[r2SCAN ΔSCF] InGaZnO4 (P2/m), W on In's site next to a vacancy of Zn, Ga and Zn ordered in rows, charge +1, on the In site with 6 O at 2.17 to 2.23 Å, atom: W with 7 O at 1.82 to 2.39 Å, part of the defect (remark: such values missed their lab check, which had only other elements): initial-state contribution to the W 4f core-level shift relative to substitutional W on the Ga site in charge state +3 = -0.65 eV
[r2SCAN ΔSCF] 2H-tungsten diselenide (P6_3/mmc, #194), N–vacancy complex (N_{Se}–Va_{Se}), 2H polytype, at the measured lattice, charge +1, atom: W with 1 N at 1.95 Å and 4 Se at 2.50 to 2.51 Å, 1.9 Å from the defect (remark: such values missed their lab check, which had only other elements): initial-state W 4f binding-energy shift with respect to the pristine crystal = 0.73 eV